Calculated properties

51R-SiC (space group R3m), holes / HSE06 + spin-orbit coupling / Seebeck coefficient at 900 K (doping 1e+18 per cm³): 739 μV/K / Seebeck coefficient at 900 K (doping 1e+19 per cm³): 541 μV/K / Seebeck coefficient at 900 K (doping 1e+20 per cm³): 344 μV/K / Seebeck coefficient at 900 K (doping 1e+21 per cm³): 160 μV/K
monoclinic ZrCu2Te2Se (space group C2/m, #12), free carriers (electrons) / r2SCAN + spin-orbit coupling (remark: The undoped crystal's own electrons and holes change the coefficient by 10 μV/K or more up to 10¹⁸ per cm³ at 300 K, up to 10¹⁹ at 600 K and up to 10²⁰ at 900 K, and the second set's often at heavier doping and lower temperature too. Those values, of which some even have their sign reversed, hang on the gap, and on giving electrons and holes the same relaxation time. r2SCAN usually makes a gap too narrow. HSE06 gives these bands a gap of 0.60 eV) / Seebeck coefficient at 900 K (doping 1e+19 per cm³): 4 μV/K